Simulation summary

Compound & Space group & Method & Result \\
\hline
tetragonal Ba2SbTaO6 & P4/mmm & PBEsol & volume per atom 14.9 Å3/atom \\
hexagonal SnSrNa2O4 & P-6m2 & PBE & formation energy -1.74 eV atom⁻¹ \\